First-principles data

Compound  Space group  Method  Average volume per atom [A^3/atom]
CrPd2Pt5  I4/mmm  r2SCAN  14.9
Cu<sub>2</sub>Ti<sub>3</sub>Sb(PO<sub>4</sub>)<sub>6</sub>  No. 146  r²SCAN+U  12.6
AgMg<sub>2</sub>Nb<sub>2</sub>O<sub>8</sub>  No. 2  r2SCAN  11.9
Ba3Ag8Zn3  Immm  r2SCAN  23.8
HfTa<sub>2</sub>Ru<sub>3</sub>  No. 65  r2SCAN  16.1
CrRh<sub>3</sub>Zn<sub>2</sub>  No. 123  r2SCAN  13.4
Rb3BaMg2F9  P-3m1  r2SCAN  16.6
SrNiIn2  Cmcm  r2SCAN  24.8
ordered BaMg<sub>2</sub>Ge<sub>1.5</sub>Si<sub>0.5</sub>  No. 115  r2SCAN  24.6
K2MgMnF6  P4/mmm  r²SCAN+U  13.7
Zn<sub>2</sub>InGa<sub>8</sub>  No. 8  r2SCAN  18.9
YCuSn<sub>3</sub>  No. 57  r2SCAN  23.2
SrUMoO<sub>6</sub>  No. 15  r²SCAN+U  15.4
Ba<sub>4</sub>LaCrTi<sub>4</sub>O<sub>15</sub>  No. 65  r²SCAN+U  12.6
Sr<sub>2</sub>LaBiO<sub>6</sub>  No. 148  r2SCAN  16.2
Cl6 Fr3 U1  P2_1/c, monoclinic  r²SCAN+U  42.3